First-principles data

r2SCAN + spin-orbit coupling predicts that BaSn in Cmcm (remark: The undoped crystal's own electrons and holes change the coefficient by 10 μV/K or more up to 10²⁰ per cm³ at 300 K, up to 10²⁰ at 600 K and up to 10²¹ at 900 K, and the second set's often at heavier doping and lower temperature too. Those values, of which some even have their sign reversed, hang on the overlap, and on giving electrons and holes the same relaxation time. r2SCAN can close a real gap. HSE06 gives these bands no gap) has a undoped Seebeck coefficient (c, 300 K) of -3 μV/K, a undoped Seebeck coefficient (c, 600 K) of -7 μV/K and a undoped Seebeck coefficient (c, 900 K) of -19 μV/K.